Calculated properties

Q: What does AM05 give for GaAlAs₂ in No. 156 ((0001) biaxial strain, ε = +1%)?
A: The lowest zone-center optical phonon frequency (negative if imaginary) is 63.58 cm⁻¹.